DFT results

Task: estimate the BLYP+D3(BJ) result for the (010) face of CdCsLiO₂ (P-1, no. 2) (16.9-Å-thick slab).
Answer: IP 3.3 eV

Task: estimate the r²SCAN result for the neutral Zr vacancy (VZr) in Cs₂Se₃Zr (Cmcm, no. 63) (pure-element reservoirs, 24-atom supercell).
Answer: ΔE_f 7.6 eV

Task: estimate the SOGGA result for the (100) face of orthorhombic antiperovskite Ba₃GeO (11.3-Å-thick slab) (remark: doubtful: it includes the strain energy of another functional's geometry).
Answer: γ_surf 0.5 J/m^2

Q: What does r²SCAN give for TiSi6C7 (Imm2)?
A: The heat of formation is -0.3 eV per atom.

Task: estimate the HSE result for the (010) face of MnP₂Rb₂S₆ (P2₁/c, no. 14) (6.1-Å-thick slab).
Answer: largest single-site spin moment (m_max) 4.585 Bohr magnetons

Q: What does HSE give for Pd substituting for Rh (PdRh) in AgF₄Rh (Cmmm, no. 65) (25% Pd-doped) (remark: doubtful)?
A: The calculated largest energy gap near the Fermi level is 1.022 eV.

Task: estimate the r²SCAN result for W substituting for Ta (WTa) (site 1 of 2) in C₄Ta₃Zr (C2/m, no. 12) (16.7% W-doped).
Answer: electronic density of states near the Fermi level (within about 0.4 eV) 0.308 states/eV per atom

Task: estimate the GGA-PBEsol result for the (110) face of FeMn₄Ni₄Pt (P4/m, no. 83) (18.8-Å-thick slab) (remark: doubtful: the cells may differ in a second way, such as a distortion that only some of them made, so their differences needn't come from the stated change).
Answer: γ_surf 2.2 J/m^2